compound & symmetry & functional & remark & largest screened d-shell local moment in the paramagnetic phase [μB] & instantaneous d-shell moment (maximum over sites) [μB] \\
\hline
rhombohedral Ni2 O6 Sn1 Zr1 & R3, #146 & PBEsol+DMFT & not the ground state & 1.882 & 1.918 \\